First-principles data

[PET-MAD-S 1.6+D3(BJ) (machine-learned potential)] mercury vanadium oxide HgVO3 in P-1, #2: shear modulus (Hill average) = 23.50 GPa, Young's modulus (Hill average) = 61.42 GPa, Poisson's ratio (Hill average) = 0.307
[r²SCAN] YTaN2O in Ima2, #46: shear modulus (Hill average) = 103.4 GPa, Young's modulus (Hill average) = 267.9 GPa, Poisson's ratio (Hill average) = 0.296, longitudinal speed of sound in a polycrystal = 6.518 km/s, transverse speed of sound in a polycrystal = 3.510 km/s, elastic Debye temperature = 503.7 K
[MACE-MPA-0 (machine-learned potential)] titanium ruthenium carbide Ti2Ru6C in Fm-3m, #225: shear modulus (Hill average) = 77.53 GPa, Young's modulus (Hill average) = 211.5 GPa, elastic constant C11 = 343.6 GPa, elastic constant C12 = 216.4 GPa, elastic constant C44 = 88.49 GPa, highest zone-centre vibration of the computed cell = 599.0 cm⁻¹
[Stillinger-Weber (force field)] mercury zinc sulfide HgZn2S3 in Pmm2, #25: shear modulus (Hill average) = 23.42 GPa, Young's modulus (Hill average) = 63.93 GPa, Poisson's ratio (Hill average) = 0.365
[PBEsol] In2SiS in P-4m2, #115: shear modulus (Hill average) = 23.91 GPa, Young's modulus (Hill average) = 62.37 GPa, elastic constant C11 = 95.63 GPa, elastic constant C12 = 31.71 GPa, elastic constant C13 = 42.63 GPa, elastic constant C33 = 60.02 GPa
[PET-MAD-S 1.6 (machine-learned potential)] Mg2Zn3S4Se in I-4m2, #119: shear modulus (Hill average) = 26.65 GPa, Young's modulus (Hill average) = 70.32 GPa, elastic constant C11 = 110.5 GPa, elastic constant C12 = 29.40 GPa, elastic constant C13 = 53.77 GPa, elastic constant C33 = 89.50 GPa
[HSE06] Ta4Ru2NiPdSn4 in I-4, #82: shear modulus (Hill average) = 79.64 GPa, Young's modulus (Hill average) = 207.7 GPa, energy of mixing from Ta2RuNiSn2 and Ta2RuPdSn2 in the I-42d structure = 3.027 meV/atom, Poisson's ratio (Hill average) = 0.304, longitudinal speed of sound in a polycrystal = 4.982 km/s, transverse speed of sound in a polycrystal = 2.644 km/s
[PET-OMat-S (machine-learned potential)] Mg3BN3 in P63/m: shear modulus (Hill average) = 85.98 GPa, Young's modulus (Hill average) = 211.2 GPa, elastic constant C11 = 273.7 GPa, elastic constant C12 = 57.24 GPa, elastic constant C13 = 86.34 GPa, elastic constant C33 = 173.3 GPa
[PET-OMAD-S (machine-learned potential)] Li5CuSb2S8 in P1, #1: shear modulus (Hill average) = 13.73 GPa, Young's modulus (Hill average) = 36.45 GPa, highest zone-centre vibration of the computed cell = 403.5 cm⁻¹, energy of mixing from Cu3SbS4 and Li3SbS4 in the Pmn21 structure = 3.250 meV/atom, Poisson's ratio (Hill average) = 0.327, longitudinal speed of sound in a polycrystal = 4.253 km/s
[PET-OMat-S+D3(BJ) (machine-learned potential)] Pt2I3Br2Cl in P1, #1: shear modulus (Hill average) = 10.36 GPa, Young's modulus (Hill average) = 26.61 GPa, highest zone-centre vibration of the computed cell = 287.2 cm⁻¹, energy of mixing from PtI2Br and PtBrCl2 in the C2/c structure = 2.790 meV/atom, Poisson's ratio (Hill average) = 0.284, longitudinal speed of sound in a polycrystal = 2.249 km/s
[EAM (force field)] Ta-Ni-Pd-Al compound Ta2NiPd11Al2 in I4/mmm, #139: shear modulus (Hill average) = 24.59 GPa, Young's modulus (Hill average) = 70.03 GPa, highest zone-centre vibration of the computed cell = 283.0 cm⁻¹, energy of mixing from TaPd6Al and TaNi6Al in the P4/mmm structure = 2.353 meV/atom, Poisson's ratio (Hill average) = 0.424, longitudinal speed of sound in a polycrystal = 4.077 km/s
[SG4] rubidium technetium oxide Rb3TcO4 in I-42m, #121: shear modulus (Hill average) = 9.91 GPa, Young's modulus (Hill average) = 26.43 GPa, elastic constant C11 = 64.49 GPa, elastic constant C12 = 20.53 GPa, elastic constant C13 = 20.77 GPa, elastic constant C33 = 22.59 GPa
[SevenNet-l3i5 (machine-learned potential)] Ti-Ta-Sn compound Ti3TaSn2 in P-3m1, #164: shear modulus (Hill average) = 24.46 GPa, Young's modulus (Hill average) = 68.53 GPa, elastic constant C11 = 175.2 GPa, elastic constant C12 = 129.2 GPa, elastic constant C13 = 67.52 GPa, elastic constant C33 = 169.8 GPa
[PET-OMat-S (machine-learned potential)] Fe-Ru-Ni-Cu compound Fe2RuNi2Cu in C2, #5: shear modulus (Hill average) = 74.42 GPa, Young's modulus (Hill average) = 190.3 GPa, highest zone-centre vibration of the computed cell = 271.9 cm⁻¹, energy of mixing from Ru3Ni2Cu and Fe3Ni2Cu in the C2 structure = 13.11 meV/atom, Poisson's ratio (Hill average) = 0.279, longitudinal speed of sound in a polycrystal = 5.100 km/s
[PBEsol] KLi2AgI4 in Aem2: shear modulus (Hill average) = 1.87 GPa, Young's modulus (Hill average) = 5.35 GPa, highest zone-centre vibration of the computed cell = 313.4 cm⁻¹, Poisson's ratio (Hill average) = 0.434, longitudinal speed of sound in a polycrystal = 2.071 km/s, transverse speed of sound in a polycrystal = 0.707 km/s
[BEEF-vdW] Cd2Sn2PAs3 in C2: shear modulus (Hill average) = 22.43 GPa, Young's modulus (Hill average) = 57.95 GPa, Poisson's ratio (Hill average) = 0.292, longitudinal speed of sound in a polycrystal = 3.868 km/s, transverse speed of sound in a polycrystal = 2.097 km/s, elastic Debye temperature = 226.2 K